Simulation summary

When the (110) surface of FeCo2Ni in P4mm (5.2 Å film) is calculated with DFT-PBEsol, the density of states within about 0.2 eV of the Fermi level is 1.129 states/eV per atom, the spin polarisation near the Fermi level is -72.60 % and the largest spin moment on one atom is 2.919 μB.

When the (11-20) rhombohedral C4VWZr2 surface in R3m (film 4.7 angstroms in thickness) is calculated with HSE12s, the density of states within about 0.2 eV of the Fermi level is 0.332 states/eV per atom.

When the (100) orthorhombic AlAu2Ca surface in Pnma (film 11.2 angstroms in thickness) is calculated with DFT-r2SCAN, the density of states within about 0.2 eV of the Fermi level is 0.450 states/eV per atom.

When the (110) cubic SrTl surface in Pm-3m (film 8.5 angstroms in thickness) is calculated with DFT-PBEsol, the density of states within about 0.2 eV of the Fermi level is 0.835 states/eV per atom.

When hexagonal GeHfIr in P63mc is calculated with DFT-HSE06, the density of states within about 0.2 eV of the Fermi level is 0.486 states/eV per atom.

We ran r²SCAN+SOC on cubic MgPt2Y in Fm-3m and found that its density of states within about 0.2 eV of the Fermi level is 0.488 states/eV per atom and its mean Fermi velocity is 7.293 10⁵ m/s.

We ran BEEF-vdW on the (110) tetragonal NiSc3Zn2 surface in P4/mmm (film 6.8 angstroms in thickness) and found that its density of states within about 0.2 eV of the Fermi level is 1.120 states/eV per atom.

When monoclinic BiInS2 in C2/m is calculated with DFT-HSE06, the density of states within about 0.2 eV of the Fermi level is 0.128 states/eV per atom.

When the (110) tetragonal Mo5V4 surface in I4/mmm (film 19.4 angstroms in thickness) is calculated with DFT-r2SCAN, the density of states within about 0.2 eV of the Fermi level is 0.698 states/eV per atom.

When rhombohedral Co3Hf2Sc2 in R-3m is calculated with DFT-r2SCAN, the density of states within about 0.2 eV of the Fermi level is 0.362 states/eV per atom.

When the (010) orthorhombic Ga3Y4Zn surface in Imm2 (film 4.3 angstroms in thickness) is calculated with DFT-r2SCAN, the density of states within about 0.2 eV of the Fermi level is 0.934 states/eV per atom.

When the (010) triclinic Ba2Ca3Sr2 surface in P-1 (film 17.0 angstroms in thickness) is calculated with SOGGA, the density of states within about 0.2 eV of the Fermi level is 1.484 states/eV per atom.

When a sheet of UNI in P4/nmm (1 layer) is calculated with DFT (LDA) (remark: doubtful), the density of states within about 0.2 eV of the Fermi level is 1.903 states/eV per atom and the spin polarisation near the Fermi level is 99.88 %.

We ran BLYP on Au2SnBi in Pmmn and found that its density of states within about 0.2 eV of the Fermi level is 0.417 states/eV per atom.

When the (110) tetragonal Au4MgTi surface in P4/mmm (film 4.8 angstroms in thickness) is calculated with r²SCAN+SOC, the density of states within about 0.2 eV of the Fermi level is 0.838 states/eV per atom.

We ran DFT-PBEsol on the (010) orthorhombic C5Hf3NbV surface in Imm2 (film 4.5 angstroms in thickness) (remark: doubtful) and found that its density of states within about 0.2 eV of the Fermi level is 0.440 states/eV per atom.